We ran HSE06 on a near-interface V_O plus H for Al2O3 on Ga-terminated GaAs(001) (0.1 Å into the amorphous Al2O3 from interface 1, the upper cation-terminated (001) face of GaAs against Al2O3) (remark: one site in one model; this method missed its lab check) and found that its transition level above valence band of GaAs (+1/-1) is 1.14 eV.
We ran r2SCAN on a near-interface H interstitial at HfO2 on GaAs(110) (1.7 Å into the amorphous HfO2 from interface 2, the lower (110) face of GaAs against HfO2, bonded to 1 O at charge +1, bonded to 1 Ga + 1 Hf at charge -1) (remark: one site in one model; its depth differs with its charge; the same calculation in HSE06 missed its lab check) and found that its transition level above valence band of GaAs (+1/-1) is 0.59 eV.